Simulation summary

crystal; space group; system; method; remark; result
Sc2Sb2SeTe5; No. 8; (010) face, 6.0 Å film; DFT (PBE); -; electron affinity 4.47 eV
Al2PAs; No. 160; neutral antisite Al on the As sublattice, under +1.2% of biaxial strain in the (0001) plane ({111} on the underlying cubic axes), 28-atom cell; r2SCAN meta-GGA; -; "net spin moment of the cell 2 μB; largest spin moment on one atom 0.186 μB"
hexagonal-diamond germanium; No. 194; (10-10) face, 10.4 Å film, hydrogen-capped; DFT (PBE); doubtful: it includes the strain energy of another functional's geometry; surface energy relative to the bulk and H2 molecules 0.328 J/m²
PdCd3; Pm-3m; (111) surface, 7.2 Å film; DFT (PBE); doubtful: the k-mesh, or the interpolation on it, may be too coarse; work function 4.31 eV
SiGe5N8; Pm; -; revPBE; -; "calculated widest gap near the Fermi level 2.590 eV; calculated gap between filled and empty levels 2.590 eV"
Nb6SnPb; Pm-3; Zn substituting for Sn, 1 in 4; DFT (PBE); doubtful: it includes the strain energy of another functional's geometry; substitution energy 0.91 eV
Hg5SeTe4; No. 8; (010) face, 9.1 Å film; DFT (PBEsol); -; "mean distance to the nearest neighbour 2.706 Å; distance between the film's outermost nuclei 7.440 Å; shortest distance between two atoms 2.596 Å"
8H-zinc sulfide; -; Cl at the S position (site 2 of 4), 1 in 24; DFT (PBE); -; substitution energy 1.58 eV